Computed values

At the rev-vdW-DF2 + harmonic transition-state theory level, inward diffusion of H at the Ni-terminated δ-Ni2Si(100) surface (axes b < a < c, 1.9 H atoms/nm², from its most stable site up to 2.15 Å deep to that 2.15 to 4.3 Å deep, no tunneling) (remark: not checked against measurements) shows a log₁₀ k (T = 200 °C, k in s⁻¹) of 6.9, a log₁₀ k (T = 300 °C, k in s⁻¹) of 8.0 and a log₁₀ k (T = 400 °C, k in s⁻¹) of 8.8.
At the ωB97M-V//ωB97X-D3(BJ) level, the gas-phase dissociation WOCl4(NCMe) → WCl4(NCMe) + O (NCMe: acetonitrile) (remark: not checked against measurements) shows a bond dissociation energy at 0 K of 5.51 eV.
According to scalar-relativistic PBE0, an isolated pair of neutral Se and Pt atoms (lowest electronic state found, head-on collision, by centre-of-mass energy) (remark: not checked against measurements) has a turning-point distance for a collision energy of 300 eV of 0.927 Å, a turning-point distance for a collision energy of 1000 eV of 0.686 Å and a turning-point distance for a collision energy of 3000 eV of 0.507 Å.
At the r2SCAN with HSE06 band edges level, interstitial F in diamond cubic Si [Fd-3m] (in the growth that favours it most, with chemical potentials relative to the elements of -4.24 eV for F) (remark: a lower state may be missing; not checked against measurements) shows an E_f(q = +1, EF = E_VBM) of 1.84 eV, an E_f(q = -1, EF = E_VBM) of 3.42 eV and a formation energy (EF = Eg/2) of 2.41 eV.
At the r2SCAN-D4//ωB97X-D3(BJ) level, the gas-phase DI channel e⁻ + MnS2 → 2e⁻ + MnS⁺ + S (remark: not checked against measurements) shows a thermodynamic threshold (T = 0 K) of 11.36 eV.
According to harmonic transition-state theory on RPBE//rev-vdW-DF2, breakdown of CH3C(C)(CH3)NH2 already adsorbed on iridium (111) into CH3C(C)CH3* and NH2* has a log10 of the forward rate coefficient in s⁻¹ at 200 °C of 6.3, a log10 of the forward rate coefficient in s⁻¹ at 300 °C of 7.8, a log10 of the forward rate coefficient in s⁻¹ at 400 °C of 8.9 and a 300 °C reverse rate constant per site at unit coverages, log10(k/s⁻¹) of 5.6.
At the r2SCAN level, Cu on Ni's site in MnP-type NiSi [Pnma] (remark: not checked against measurements) shows a minimum principal component of the elastic dipole tensor (positive = expansive) of 1.6 eV, a second-largest principal component of the elastic dipole tensor (positive if the defect expands the lattice) of 3.3 eV and a highest principal component of the elastic dipole tensor, P_max (positive for expansion of the host) of 3.7 eV.
According to DD-RSH-CAM, an Y-for-Zr substitution (Y(Zr)) in zircon-type ZrSiO4 (remark: a lower state may be missing; a charge may not be stable; this method missed its lab check on levels) has a ZPL (e⁻ capture at q = 0) of 6.55 eV, a reorganization energy for electron capture by the q = 0 defect of 1.44 eV, a mean phonon energy Eph for capture of an electron by the 0 charge state of 78 meV, a S (Huang–Rhys, lower bound) for e⁻ capture at q = 0 of 18.6, a classical ΔEb for nonradiative electron capture at charge 0 of 4.51 eV and an emission peak energy for radiative electron capture in charge state 0 of 5.10 eV.
According to r2SCAN+rVV10, a vacuum-separated Hf0.5Zr0.5O2 (110) slab containing 6 cation planes and constructed from the tetragonal structure (space group P42/nmc) (indexed using lattice parameters 3.6, 3.6 and 5.2 Å, Hf planes alternating with Zr planes, 1 additional peroxidic O per 26 Å² on each of the two surfaces) (remark: not checked against measurements; it may have no barrier to the lower form; only metastable) has an effective coordination number (ECoN) of cation layer 1 from the higher-vacuum-level surface of 5.9, an effective coordination number (ECoN) of cation layer 2 from the higher-vacuum-level surface of 6.5, an effective coordination number (ECoN) of cation layer 3 from the higher-vacuum-level surface of 6.6, an effective coordination number (ECoN) of cation layer 4 from the higher-vacuum-level surface of 6.5, an effective coordination number (ECoN) of cation layer 5 from the higher-vacuum-level surface of 6.5 and an effective coordination number (ECoN) of cation layer 6 from the higher-vacuum-level surface of 6.0.
At the DD-PBE0 on r2SCAN geometries level, an extra Cu atom in borophosphosilicate glass at a 3:2:14 ratio of B to P to Si (defect charge 0, ensemble average over cells) (remark: not checked against measurements; the glass is a bond-switching model) shows an Em for migration 10 Å away from the lowest-energy site of 1.37 eV.
According to PBE0-D3(BJ)//ωB97X-D3(BJ), the gas-phase DI channel e⁻ + WF4Cl2 → 2e⁻ + WF4Cl⁺ + Cl (remark: not checked against measurements) has a thermodynamic threshold (T = 0 K) of 11.77 eV.
At the r2SCAN+rVV10 level, a short-circuited Mo(110)/HfO2(100)/Mo(110) capacitor with a tetragonal (P42/nmc) film (8 cation planes thick, clamped to the polar phase's lattice, pseudocubic indices, fourfold axis in the plane along the polar phase's long axis, bcc Mo strained to fit the film, abrupt single-domain model) (remark: not checked against measurements) shows a strength of the electric field in the film perpendicular to its plane of 0.1 MV/cm.
According to HSE06 on r2SCAN geometries, a Ga atom (bonded to 4 O; 2.86 Å from the defect) at interstitial H (charge +1; as a hydroxyl; nearest metals Zn at 2.3 Å, Zn at 2.5 Å, In at 2.7 Å, Ga at 2.9 Å and Ga at 3.0 Å) in amorphous indium gallium zinc oxide with an atomic ratio of In:Ga:Zn = 2:2:1 (remark: such values missed their lab check; a learned potential made the glass; includes a lasting rearrangement of the glass) has a ⁷¹Ga C_Q of 22.3 MHz.
At the transition-state theory on HSE06-D3(BJ)//r2SCAN+rVV10 level, the reaction OH* + Hacac → acac* + H2O (Hacac = acetylacetone (enol)) on w-CoO(0001) with a bridging OH density of 5.7 × 10¹⁴ cm⁻² (Co native oxide model) (1.40 nm² slab cell, gas phase at 10 Pa) (remark: r2SCAN+rVV10 missed its lab check on sticking probabilities) shows an activation energy of the reaction from the adsorbed state, from the local Arrhenius slope at 250 °C of 0.12 eV, a log10 of the first-order rate constant for reaction of the adsorbed species, in s⁻¹, at 250 °C of 11.6, a base-10 logarithm of the reverse rate coefficient in s⁻¹ at 250 °C of 4.5 and a log10 of the probability of reaction per gas-surface collision at 250 °C of -0.4.
At the a mean-field microkinetic model on optB88-vdW//rev-vdW-DF2 (worse than guessing on published processes) level, thermal AB-cycle ALD of RuAl (A = RuO4, B = Al(C2H5)3) on Al-terminated RuAl(100) (doses: 10 Pa for 2 s then 100 Pa for 10 s, with 5 s purges) (remark: this model missed its lab check; saturation is unsure, as dense layers rebuild the surface; no growth of RuAl, with solid Al2O3 favoured; that may be false, as this functional puts deposition too far uphill; not yet steady) shows a net growth per cycle (GPC) of Al at 100 °C of 0.00 atoms/nm² and a net growth per cycle (GPC) of Ru at 100 °C of 0.0076 atoms/nm².
At the ωB97M-V//ωB97X-D3(BJ) level, gaseous AsOCl3 (name: trichlorooxoarsenic) shows an E(cation//cation) − E(cation//neutral) of -0.72 eV and a change in anion energy upon geometry optimization from the neutral structure of -1.34 eV.
At the r2SCAN level, Bi-doped Ge (Fd-3m, 3.4×10²⁰ cm⁻³, 0.781 at.% substitutional Bi) (periodically doped with neutral impurities, r2SCAN cell parameters from before doping) (remark: not checked against measurements; rough, as the carriers share unlike valleys) shows a theoretical change in Eg due only to the lattice strain from the dopants of -0.028 eV.
According to r2SCAN+rVV10, B-doped wurtzite GaN with B on 8.33% of cation sites (-1% biaxially strained (0001) film, disorder represented by a single Ga44B4N48 SQS, concerted polarization flip through the flat-layered hexagonal structure) has a spontaneous polarisation along c, taken as half the switched charge of 142.2 μC/cm², a mean anion–cation relative displacement of 1.283 Å and a mean effective charge of an anion over its switching displacement of -2.94 e.
At the B3LYP-D4/C-PCM level, the aqueous SiH(GeH3)F-GeH3 + OH⁻ reaction (Si–Ge cleavage, SiGe cluster model) (3 extra explicit H2O, [etchant] = 1 M, associative pathway) (remark: this method missed its lab check; rough, as its top isn't a saddle; ωB97M-V's barriers for Ge and SiGe are far above those from measured etch rates) shows a free energy rise between the two structures that determine the ωB97M-V barrier (25 °C) of 41.7 kJ/mol.
According to ωB97M-V/SMD//B3LYP-D4, the aqueous-phase Si-H cleavage reaction between HF and the Si(SiH3)F2-H cluster representing silicon (3 extra explicit H2O, [etchant] = 1 M, associative pathway) (remark: this method missed its lab check; the change with temperature is unreliable) has an effective activation Gibbs energy at 80 °C (maximum rise above the lowest preceding minimum, reactants included) of 60.1 kJ/mol and a log10 of the per-bond transition state theory rate in s⁻¹ at 80 °C in 1 M etchant of 4.0.
At the r2SCAN+rVV10 level, B3 (zinc blende) AlN substitutionally doped with 4.17 cation% Hf and 4.17 anion% C (no applied stress, one SQS realization with cell contents Al46Hf2C2N46) (remark: not checked against measurements) shows an a-axis lattice constant of 4.398 Å.
At the PBEsol level, the band of the symmetric N-H stretch of hydrogen-bonded NH2 bonded to Si (one mode per cell) at the reacting site before the step N-MoF5* + N2H4 → N-MoF4(NHNH2)* + HF (earlier: MoF6 binds at N-H and loses F as HF; one surface proton had also moved) on β-Si3N4(0001) surface terminated with 6.0 NH2 and 6.0 NH per nm² (cell area 1.5 nm²) (remark: not checked against measurements) shows an IR intensity per cell with the field normal to the surface of 0.3 km/mol.
At the transition-state theory on optB88-vdW//r2SCAN+rVV10 level, tetrakis(dimethylamido)hafnium adsorbed on a full inhibitor layer of C6H6 (bound by C6H6 → C6H6*; 2.5 per nm²), less one molecule per cell, on clean ruthenium (0001) surface (1.57 nm² supercell) (remark: not checked against measurements; the inhibitors move aside, over an unknown barrier; with estimated vibrations) shows a lg(k_des/s⁻¹), molecular desorption, T = 150 °C of 11.1.
At the LAK on r2SCAN geometries level, a Ga atom (bonded to 4 O at 1.78 to 1.90 Å) in low-density a-InGaZnO4 model with ρ = 5.53 g·cm⁻³ (no defects, quench #5) (remark: such values missed their lab check; a learned potential made the glass) shows a ⁷¹Ga C_Q of 18.1 MHz.
According to HISS, a stack of SiO2 on Si(001) (model 2) (at interface 2) (remark: one small model of the interface; the same calculation in HSE06 missed its lab check) has a valence band offset, E_VBM(Si) − E_VBM(a-SiO2) of 4.25 eV and an electron barrier height from the Si CBM to the amorphous SiO2 CBM of 2.88 eV.
According to r2SCAN-D4//ωB97X-D3(BJ), the process e⁻ + V(OH) → V⁻ + OH (DEA, gas phase) (remark: not checked against measurements) has a thermodynamic threshold (T = 0 K) of 4.05 eV.
According to PBE0-D3(BJ), the gas-phase reaction Se(OMe)2 → Se(OMe) + OMe (remark: not checked against measurements) has a DH_298 (bond dissociation enthalpy) of 225.5 kJ/mol and a reaction entropy at 298 K and 1 bar of 171 J/(mol K).
According to PBE0-D3(BJ), the gas-phase reaction Ir(hfac)(chd) → Ir(hfac) + chd (chd: 1,3-cyclohexadiene, hfac: hexafluoroacetylacetonato) (remark: not checked against measurements) has a DH_298 (bond dissociation enthalpy) of 418.6 kJ/mol and a reaction entropy at 298 K and 1 bar of 196 J/(mol K).
At the optB88-vdW//rev-vdW-DF2 level, the reaction TaNI* + H* → TaN* + HI* on N-terminated ε-TaN(10-11) (remark: this method puts whole depositions too far uphill) shows a ΔE_rxn (species adsorbed separately) of 2.41 eV.
At the HISS level, a Si dangling bond (backed by one Ge, one O and one Si) with added OH near the interface of HfO2/SiO2 on Si0.75Ge0.25(001) strained to Si (Si0.75Ge0.25 side, 0.6 Å from interface 1, i.e. the upper (001) face of Si0.75Ge0.25 meeting SiO2) (remark: one site in one model; the site was built around H, so may be tight; a lower structure may be missing; not checked against measurements) shows a passivation reaction energy (negative if exothermic) exchanging atoms with O2 molecules and H2 molecules (Fermi level at mid-gap of Si0.75Ge0.25) of -4.70 eV and a passivation reaction energy (negative if exothermic) from H2O, releasing 1/2 H2 (Fermi level at mid-gap of Si0.75Ge0.25) of -1.94 eV.
At the RPBE//rev-vdW-DF2 level, CH3CHNCH3 adsorbed on the Al/Sc-terminated Al3Sc(111) surface (remark: the same calculation in rev-vdW-DF2 missed its lab check on binding energies) shows a Gibbs free energy change on adsorption (harmonic) at 200 °C and 10 Pa of 0.77 eV, a Gibbs free energy change on adsorption (harmonic) at 300 °C and 10 Pa of 1.06 eV and a Gibbs free energy change on adsorption (harmonic) at 400 °C and 10 Pa of 1.34 eV.
According to DLPNO-CCSD(T)/CBS//B3LYP-D4 plus ωB97M-V/SMD solvation with no outer waters and a literature proton hydration energy, C4H6O5(aq) ⇌ H⁺(aq) + C4H5O5⁻(aq) (ligand, in any protonation state: L-malate) (remark: the same calculation in ωB97M-V/SMD missed its lab check; the method's mean absolute error on like measurements is 3.2 log units) has a pK_a at 25 °C of 3.3.